First-principles data

SrFeRuO6 in P312
functional: HSE06 hybrid DFT
remark: doubtful
calculated band gap: 1.69 eV

delafossite ScCuO2 in R-3m, Bi substituting for Cu, 1 in 7
functional: HSE06 hybrid DFT
length of lattice vector a: 3.215 Å
lattice parameter c: 17.58 Å
doped-site bond distance d_avg, averaged over the 2 nearest neighbours: 2.239 Å
volume change per atom: 2.595 %

Ti₃Ni₄ in R-3, La dopant on a Ti site, 1-in-12 replacement
functional: r2SCAN+rVV10
density of electronic states g(E) within roughly 0.4 eV on either side of the Fermi level: 0.719 states/eV per atom

Ru₂Co₃Ni₂ in R3m
functional: PET-OMat-S (machine-learned potential)
B0: 196 GPa

MoInF6 in R-3, Nb substituting for Mo, 1 in 4
functional: HSE06 hybrid DFT
length of lattice vector a: 5.527 Å
lattice parameter c: 14.41 Å
doped-site bond distance d_avg, averaged over the 6 nearest neighbours: 2.078 Å
volume change per atom: 0.974 %

Ti₄SiC₂S in P-6m2, (11-20) surface, 4.6 Å thick
functional: r2SCAN+D3(BJ)-ATM
density of electronic states g(E) within roughly 0.2 eV on either side of the Fermi level: 0.425 states/eV per atom

Mg₂SiO₄ in Cmc2₁, Lu dopant on a Mg site (4-fold site), 1-in-12 replacement
functional: HSE06 hybrid DFT
remark: doubtful: it includes the strain energy of another functional's geometry
substitutional energy: 2.20 eV

KLa₂TaO₆ in R3, neutral Ta-on-La antisite (site 2 of 2), 30-site supercell
functional: r2SCAN+D3(BJ)
remark: doubtful: the moment doesn't fit the electron count, so bands are partly filled on this k-mesh
calculated max. energy gap near EF: 2.819 eV
calculated HOMO-LUMO gap: 0.000 eV

GeTe, neutral Ge monovacancy in a sheet, 36-site supercell
functional: r2SCAN meta-GGA
vertical height h between the lowest and highest atoms: 4.926 Å
mean outward NN displacement Δr around the defect: -0.016 Å
largest displacement of a host atom: 0.108 Å

Ba₂Pt₃ in Cmce
functional: AM05
calculated band gap: 0.00 eV

NiCu₈ in I4/mmm, (001) surface, 7.1 Å thick
functional: AM05
remark: doubtful
density of electronic states g(E) within roughly 0.2 eV on either side of the Fermi level: 0.365 states/eV per atom

Sc2C in P-3m1, Nb substituting for Sc, 1 in 18
functional: HISS
density of electronic states g(E) within roughly 0.4 eV on either side of the Fermi level: 0.545 states/eV per atom

Li₂PtO₃ in C2/m
functional: HSE06 hybrid DFT
remark: doubtful
harmonic average of the effective mass of holes over crystal directions: 1.907 m0

SbAlTe3 in P-1, (001) surface, 21.5 Å film
functional: DFT-LDA
remark: doubtful: it includes the strain energy of another functional's geometry
surface energy per unit area: 0.29 J m-2

Au₅AgZn₄ in P4/mmm, (110) surface, 8.6 Å thick
functional: N12
density of electronic states g(E) within roughly 0.2 eV on either side of the Fermi level: 0.293 states/eV per atom

Cu₈Si in I4/mmm, (100) surface, 15.0 Å thick
functional: DFT (PBEsol)
vacuum work function: 4.42 eV